{"formula": "4H-SiC", "case": "substitutional vanadium on the carbon site, 4H polytype, V displaced from the quasi-cubic C site into a vacancy-interstitial-like configuration, q = +3, defect density 1e20 cm^-3, without phonon-carrier scattering", "xc": "PBEsol (partly with r2SCAN force constants) + T-matrix and Boltzmann transport", "remark": "the same calculation in r2SCAN missed its lab check on dopants that give free carriers; from a small supercell, whose images affect the defect strongly", "average mass-only phonon-defect scattering rate at 2 THz [ns⁻¹]": 0.17, "average mass-only phonon-defect scattering rate at 3 THz [ns⁻¹]": 1.0, "average mass-only phonon-defect scattering rate at 4 THz [ns⁻¹]": 4.3, "average mass-only phonon-defect scattering rate at 6 THz [ns⁻¹]": 55, "average mass-only phonon-defect scattering rate at 8 THz [ns⁻¹]": 89, "average mass-only phonon-defect scattering rate at 12 THz [ns⁻¹]": 42}
{"formula": "β-Ga2O3", "case": "point defect Sb_Ga, 1×10²⁰ defects per cm³ on octahedral gallium sites, each of charge +2, ignoring scattering by free electrons and holes", "xc": "r2SCAN + T-matrix and Boltzmann transport", "remark": "this method missed its lab check on dopants that give free carriers", "average mass-only phonon-defect scattering rate at 1.5 THz [ns⁻¹]": 0.29, "average mass-only phonon-defect scattering rate at 2 THz [ns⁻¹]": 1.3, "average mass-only phonon-defect scattering rate at 3 THz [ns⁻¹]": 12, "average mass-only phonon-defect scattering rate at 4 THz [ns⁻¹]": 28, "average mass-only phonon-defect scattering rate at 6 THz [ns⁻¹]": 16}